Calculated properties

YNiAl3 (Pnma), +0.75% uniaxial strain along [010] by DFT (r2SCAN) -> longest distance from Y to its first shell of neighbours 3.329 Å, mean transverse strain -0.158 %
Ba1 O5 Sr1 Y2 (P-1, #2) by DFT (r2SCAN) -> longest distance from Y to its first shell of neighbours 2.440 Å
O6 Sn1 Y2 Zn1 (C2/m, #12), at 2.5 GPa by DFT (r2SCAN) -> longest distance from Y to its first shell of neighbours 2.308 Å, change in volume -1.760 %
Mg3Y4Co2 (P2/m), -1.5% uniaxial strain along [100] by DFT (r2SCAN) -> longest distance from Y to its first shell of neighbours 2.917 Å, mean transverse strain 0.572 %